Computed values

GGA-PBE run on Y2Sc2InN5 (yttrium scandium indium nitride) (I4/mmm), +0.5% biaxial strain in the (001) plane finished: energy relative to the unstrained cell = 0.643 meV/atom, mean in-plane stress, positive in tension = 1.685 GPa
GGA-PBE run on ordered In0.5AlGa0.5O3 (R3), +3% biaxial strain in the (0001) plane, other dimensions held finished: energy relative to the unstrained cell = 26.38 meV/atom, mean in-plane stress, positive in tension = 13.60 GPa
GGA-PBEsol run on ZrSn3S8 (zirconium tin sulfide) (R-3m), +1.5% biaxial strain in the (0001) plane finished: energy relative to the unstrained cell = 2.450 meV/atom, mean in-plane stress, positive in tension = 1.299 GPa
MACE-MPA-0 (machine-learned potential) run on Co-Au-Cu-Sn compound Co2AuCu3Sn6 (P312), +3.6% uniaxial strain along [11-20] finished: energy relative to the unstrained cell = 5.389 meV/atom, uniaxial stress, positive in tension = 2.479 GPa
PET-OMat-S+D3(BJ) (machine-learned potential) run on ordered InSe0.5S0.5 (P-6m2), +0.75% biaxial strain in the (0001) plane finished: energy relative to the unstrained cell = 0.836 meV/atom, mean in-plane stress, positive in tension = 0.619 GPa
PET-OMat-S (machine-learned potential) run on Fe-Pt-Pd-Ni compound FePtPdNi (Pmmm), -0.75% biaxial strain in the (010) plane finished: energy relative to the unstrained cell = 1.104 meV/atom, mean in-plane stress, positive in tension = -1.730 GPa
Stillinger-Weber (force field) run on CdZn3S4 (P3m1), -2.4% uniaxial strain along [1-100] finished: energy relative to the unstrained cell = 3.236 meV/atom, uniaxial stress, positive in tension = -1.921 GPa
PET-OMat-S (machine-learned potential) run on Fe-Pt-Pd compound Fe9PtPd2 (Cmmm), +1.8% shear strain between [100] and [010] finished: energy relative to the unstrained cell = -0.112 meV/atom, shear stress = 0.169 GPa
MACE-MPA-0 (machine-learned potential) run on W2MoO9 (tungsten molybdenum oxide) (Cmmm), +1.5% biaxial strain in the (100) plane finished: energy relative to the unstrained cell = 8.908 meV/atom, mean in-plane stress, positive in tension = 5.918 GPa
PET-MAD-S 1.6 (machine-learned potential) run on WC-type niobium(III) nitride (P-6m2), +0.5% biaxial strain in the (0001) plane finished: energy relative to the unstrained cell = 0.985 meV/atom, mean in-plane stress, positive in tension = 2.878 GPa
r²SCAN run on KLaZrTiO6 (I-4), -1.5% biaxial strain in the (001) plane finished: energy relative to the unstrained cell = 6.128 meV/atom, mean in-plane stress, positive in tension = -4.903 GPa
SevenNet-0 (machine-learned potential) run on Hf2Zr5N7 (hafnium zirconium nitride) (R-3m), -1.5% biaxial strain in the (0001) plane finished: energy relative to the unstrained cell = 5.796 meV/atom, mean in-plane stress, positive in tension = -5.175 GPa
GGA-PBEsol run on PbGe3Se4 (Cm), -2% biaxial strain in the (010) plane finished: energy relative to the unstrained cell = 6.073 meV/atom, mean in-plane stress, positive in tension = -2.032 GPa
Stillinger-Weber (force field) run on molybdenum(IV) selenide, ultrathin sheet, +3% biaxial strain in its plane finished: energy relative to the unstrained cell = 22.46 meV/atom, mean in-plane stress, positive in tension = 3.549 N/m
LDA run on B1 yttrium(III) nitride, +1.6% biaxial strain in the (001) plane finished: energy relative to the unstrained cell = 8.657 meV/atom, mean in-plane stress, positive in tension = 5.995 GPa
rigid-ion Morse (force field) run on MgScAlO4 (R3m), +1.5% biaxial strain in the (0001) plane, other dimensions held finished: energy relative to the unstrained cell = 6.114 meV/atom, mean in-plane stress, positive in tension = 5.838 GPa
GGA-PBEsol run on double perovskite cesium sodium indium chloride, +0.8% biaxial strain in the (001) plane finished: energy relative to the unstrained cell = 0.371 meV/atom, mean in-plane stress, positive in tension = 0.365 GPa
GGA-PBE run on chalcopyrite CGSe (I-42d), +2% biaxial strain in the (001) plane finished: energy relative to the unstrained cell = 4.085 meV/atom, mean in-plane stress, positive in tension = 1.440 GPa
SevenNet-l3i5 (machine-learned potential) run on Ag6GaSb (silver gallium antimonide) (Pmm2), -2.25% uniaxial strain along [100] finished: energy relative to the unstrained cell = 1.029 meV/atom, uniaxial stress, positive in tension = -0.813 GPa
PET-MAD-S 1.6 (machine-learned potential) run on Sc3Ga5BAl3N12 (P31m), -1% biaxial strain in the (10-10) plane finished: energy relative to the unstrained cell = 2.450 meV/atom, mean in-plane stress, positive in tension = -3.488 GPa
GFN1-xTB (tight binding) run on Pb3SnTe4 (lead tin telluride) (P4/mmm), +2.4% biaxial strain in the (001) plane, other dimensions held finished: energy relative to the unstrained cell = 31.77 meV/atom, mean in-plane stress, positive in tension = 6.896 GPa
MACE-MPA-0 (machine-learned potential) run on IrCoNi2Si4 (Pm), -3% biaxial strain in the (001) plane finished: energy relative to the unstrained cell = 21.21 meV/atom, mean in-plane stress, positive in tension = -9.314 GPa
PET-OMat-S (machine-learned potential) run on Li-La-Bi compound Li3LaBi2 (P-3m1), -1% biaxial strain in the (0001) plane finished: energy relative to the unstrained cell = 1.293 meV/atom, mean in-plane stress, positive in tension = -0.861 GPa
LAK run on silicon(IV) oxide (C2221), +1% uniaxial strain along [001] finished: energy relative to the unstrained cell = -0.067 meV/atom, uniaxial stress, positive in tension = 0.516 GPa